Calculations on anatase titanium dioxide with r²SCAN yield an electron effective mass for density of states calculations of 0.94 m_0, an electron effective mass in the lightest direction of 0.46 m_0, a m*_e along the heaviest axis of 4.28 m_0, an energy separation to the next conduction band at the CBM of 0.71 eV, a hole DOS mass of 4.22 m_0 and a hole effective mass in the lightest direction of 1.23 m_0. In the lab, TiO2 (I41/amd) shows an electron mass of 1 m_e (anatase, single crystal) and a hole mass of 0.8 m_e (anatase, 298 K).